DFT results

1. HfTeSe [P3m1, no. 156]: r2SCAN+rVV10 highest plasma frequency of any direction 0.36 eV
2. ZrGeTe [P4/nmm, no. 129]: r2SCAN+D4 highest plasma frequency of any direction 3.94 eV, resistivity times mean free path 34.5 10⁻¹⁶ Ω m², resistivity times mean free path, along the best axis 25.1 10⁻¹⁶ Ω m², resistivity times mean free path, along the worst axis 138.8 10⁻¹⁶ Ω m²